DFT results

Formula, Space group, System, Functional, Remark, Result, experimental value
SrMgAu2Ga2, P-3m1, -, PBEsol, -, elastic constant C33 89.40 GPa; elastic constant C44 24.00 GPa; Poisson's ratio (Hill average) 0.301; longitudinal speed of sound in a polycrystal 3.632 km/s; transverse speed of sound in a polycrystal 1.938 km/s; elastic Debye temperature 233.7 K, -
(001)-oriented cotunnite-type MnF₂ surface, -, 10.3 Å thick layer, HSEsol, "not the ground state; doubtful: the cells may differ in a second way, such as a distortion that only some of them made, so their differences needn't come from the stated change", theoretical band gap 4.18 eV, "bulk MnF2 (rutile, P42/mnm): band gap = 9.0 eV"
SnPb₃Se₄, C2/m, -, r²SCAN+rVV10, -, theoretical smallest direct gap 0.238 eV, -
In₂ZnPdPt₂Hf₃, -, "thin (010)-oriented layer, t_film ≈ 13 Å, surface ∥ parent {10-10}_hex, Cd replacing the outermost In", HSE06, -, density of states within about 0.2 eV of the Fermi level 0.566 states/eV per atom, -
alpha-SrSiO₃, C2/c, "indium replacing strontium (site 2 of 2), substituted fraction x = 1/6", HSE06, doubtful: the result may have an error that comes from the set-up or the analysis, mean distance from the doped site to its 8 nearest neighbours 2.713 Å, -
CrPS3Te, C2/m, "sheet, 1 layer", r2SCAN, -, mean electron mass 0.41 electron masses, -
(001)-oriented AlCoTi surface, Cmcm, 8.0 Å thick layer, HSE12s, -, theoretical band gap 0.00 eV, -
InAg₄, R3̄m, -, HSE06, doubtful: it includes the strain energy of another functional's geometry, energy of formation 0.02 eV per atom, -
(001)-oriented Al₃Mo₅ surface, I4/mcm, 4.4 Å thick layer, HSE06, -, work function 4.12 eV, -
InAl5P6, C222, "Te substituting for P (next to 3 Al and 1 In), 1 in 12", LDA, -, theoretical widest gap near the Fermi level 1.300 eV; theoretical gap between filled and empty levels 0.000 eV, -
(001)-oriented Pt₄BaB₄ surface, I4/m, 5.3 Å thick layer, r²SCAN+SOC, -, work function 4.08 eV, -
La6Ge2Te3S, P-1, "neutral La vacancy (next to 3 Ge and 3 Te), 36-atom cell", HSE06, -, density of states within about 0.4 eV of the Fermi level 0.246 states/eV per atom, -